Task: estimate the r²SCAN ΔSCF on r²SCAN+rVV10 geometries result for an N atom (in C6H18HfN3; bonded to 2 C and Hf, and to W of the surface; one of 2 alike) of the adsorbed product of the step Hf(NMe2)4 → Hf(NMe2)3* + NMe2* on adsorbate-free W (110) facet (adsorption density 0.88 nm⁻²) (remark: its lab check passed, but had no case like this; the product may have lower forms).
Answer: core-level N 1s binding energy (from the Fermi level, calibrated to one measured line) 398.66 eV

Task: estimate the RPBE result for pseudomorphic Ta on Pt(110) (remark: the same calculation in r2SCAN+rVV10 missed its lab check on wetting; the program warned about an electronic state).
Answer: energy per atom to add monolayer 1 from the unstrained bulk metal (negative if it wets) -0.66 eV, energy per atom to add monolayer 2 from the unstrained bulk metal 0.38 eV, energy per atom to add monolayer 3 from the unstrained bulk metal -0.08 eV, change in surface energy from the first monolayer, against the bulk metal -0.93 J/m², binding energy per atom of the first monolayer against free atoms (positive if bound) 8.13 eV and energy per atom to bury the first monolayer under the substrate's top layer -1.36 eV

Task: estimate the r²SCAN (VASP) result for Ge_As at the (111) extrinsic stacking fault in gallium arsenide (space group F-43m, cubic) (in the q = -1 charge state).
Answer: Bader charge of Ge (on the site nearest the fault plane) -0.4 e, shortest Ge-Ga distance (on the site nearest the fault plane) 2.397 Å, displacement of Ge off its site (on the site nearest the fault plane) 0.00 Å, Bader charge of Ge (far from the fault) -0.4 e, shortest Ge-Ga distance (far from the fault) 2.397 Å and displacement of Ge off its site (far from the fault) 0.00 Å

Task: estimate the DFT-PBEsol result for an isolated Sb adatom on clean β-Mo2N(001) (adsorption only, no surface reaction) (remark: the same calculation in r2SCAN+rVV10 missed its lab check).
Answer: binding energy against the free atom (positive if bound) 4.93 eV

Task: estimate the scalar-relativistic CCSD(T) result for an isolated pair of neutral Na and Lu atoms (lowest electronic state found, head-on collision, by centre-of-mass energy) (remark: not checked against measurements).
Answer: distance of closest approach (at 1 eV) 2.399 Å, distance of closest approach (at 3 eV) 1.996 Å, distance of closest approach (at 10 eV) 1.600 Å, distance of closest approach (at 30 eV) 1.290 Å, distance of closest approach (at 100 eV) 0.975 Å and distance of closest approach (at 300 eV) 0.731 Å

Task: estimate the ωB97M-V//r²SCAN+rVV10 result for NiCp2 adsorbed on amorphous SiO2 with 4.1 OH per nm² (molecularly adsorbed at 0.69 per nm²) (remark: the same calculation in r2SCAN+rVV10 missed its lab check; one small patch, and a learned potential made the glass; the surface is metastable, as it has a lower form).
Answer: adsorption energy (negative if bound) -0.89 eV

Task: estimate the r²SCAN (VASP) result for substitutional Mg on the Ga sublattice at an anti-phase boundary on (110) in gallium phosphide (space group F-43m, cubic) (after in-plane rigid-body translation from the ideal configuration, in the -1 charge state) (remark: not checked against measurements; the reference site may not be converged).
Answer: segregation energy (on the site nearest the fault plane, negative if bound) 0.638 eV and segregation energy (on the lowest site near the fault, negative if bound) -0.144 eV

Q: What does optB88-vdW//rev-vdW-DF2 give for BH* → B* + H* on Cl-precovered Mo(110) (8.9 Cl/nm²) (in-plane cell area 1.12 nm²) (remark: not checked against measurements; the surface itself rearranges; the layer rearranges into a higher form than its reference, and a lower one may exist; an adsorbed atom has sunk below the surface)?
A: The reaction energy (each species adsorbed separately) is 0.28 eV.

Task: estimate the r²SCAN+rVV10//rev-vdW-DF2 result for the reaction 3 RhF6(g) + 17/2 SiH4(g) → Rh3Si4(s) + 9/2 SiF4(g) + 17 H2(g) (remark: this method missed its lab check, putting depositions too far uphill).
Answer: electronic reaction energy -52.70 eV, reaction free energy with each gas at 1 bar (200 °C) -57.94 eV, reaction free energy with each gas at 1 bar (300 °C) -58.94 eV and reaction free energy with each gas at 1 bar (400 °C) -59.98 eV

Task: estimate the r²SCAN on HSE06 geometries result for Al on Ga's site next to interstitial O in beta-Ga2O3 (space group C2/m) (charge +1, spin 1/2, on the Ga site with 6 O at a mean 2.00 Å, about C1 symmetry, nucleus: Al with 6 O at 1.84 to 1.98 Å, part of the defect, 1.91 Å from the atom with the most spin).
Answer: quadrupole coupling eQVzz/h of ²⁷Al -2.47 MHz and net spin on the atom (in its Voronoi cell) -0.001 electrons

Task: estimate the PBEsol (partly with r²SCAN force constants) + T-matrix and Boltzmann transport result for Sc on Sn's site in rutile SnO2 (space group P42/mnm) (charge -1, no free-carrier scattering, 1e20 defects/cm³, averaged over directions) (remark: the same calculation in r2SCAN missed its lab check on dopants that give free carriers; the defect's scattering is probably a little low).
Answer: lattice thermal conductivity at 200 K 54.5 W/(m K), lattice thermal conductivity at 400 K 25.0 W/(m K) and lattice thermal conductivity at 600 K 16.0 W/(m K)

Q: What does RPBE//r²SCAN+rVV10 give for the reaction SiCl2(g) → SiCl2* (addition to dangling bonds; the Si atom bridges the two sites) at an atom of a step's edge and a top atom bonded to it (bare C and bare Si) on bilayer-stepped 4H-SiC(0001), otherwise H-saturated (A = 2.62 nm² per surface cell) (remark: not checked against measurements)?
A: The reaction energy (from the separated reactants to the product) is -1.25 eV.

Task: estimate the r²SCAN on r²SCAN+rVV10 geometries result for a surface Ru atom (bonded to 6 Al and 4 Ru, and to 2 C of the adsorbate; 0.2 Å above the adsorbate-free surface's top heavy atom; one of 2 alike) beside intact adsorbed pyridine on bare RuAl (110) substrate (adsorption density 1.00 nm⁻²).
Answer: Bader charge of Ru (ground state) -1.32 e and Bader charge of Ru (with the core hole, counting its charge) -1.25 e

Q: What does r²SCAN+rVV10 give for w-GaN:Sc with Sc at 16.7% of cation sites ((0001) film, -3% epitaxial strain, one Ga40Sc8N48 SQS supercell, single-domain state) (remark: not checked against measurements)?
A: The elastic constant C11 is 355 GPa, the elastic constant C12 is 173 GPa, the elastic constant C13 is 129 GPa, the elastic constant C33 is 382 GPa and the elastic constant C44 is 72 GPa.

Q: What does ωB97M-V/SMD//B3LYP-D4 give for the wet-etch step in which aqueous H2O2 breaks the Si-O bond of the SiO2 cluster model Si(OH)F2-OSiH3 while keeping its own O-O bond (associative pathway, 3 additional explicit waters, etchant concentration 1 mol/L) (remark: this method missed its lab check)?
A: The gas-phase electronic part of the Gibbs energy barrier at 25 °C is 19.9 kJ/mol, the continuum solvation part of the Gibbs energy barrier at 25 °C is -14.4 kJ/mol, the zero-point part of the Gibbs energy barrier at 25 °C is 6.4 kJ/mol, the thermal enthalpy part of the Gibbs energy barrier at 25 °C is -2.3 kJ/mol and the entropic (-TΔS) part of the Gibbs energy barrier at 25 °C is 57.6 kJ/mol.

Q: What does r²SCAN ΔSCF on r²SCAN+rVV10 geometries give for a Cl atom (bonded to Ta; Cl-Ta 2.30 Å) of intact adsorbed TaCl5 on clean Si(100)-p(2×2) with buckled dimers (adsorption density 0.85 nm⁻²) (remark: not checked against measurements; partly dissociated, with a bond stretched by over 18%; at best metastable, as a reacted form is lower; less sure, as electrons probably drifted into a level that the hole pulls down; a charge-transfer final state, so the main line may lie higher)?
A: The core-level Cl 2p3/2 binding-energy shift (relative to Cl bonded to Ta in gaseous TaCl5, 2.27 Å from its heavy neighbour) is -2.06 eV and the final-state (screening) part of the Cl 2p3/2 shift (relative to Cl bonded to Ta in gaseous TaCl5, 2.27 Å from its heavy neighbour) is -2.01 eV.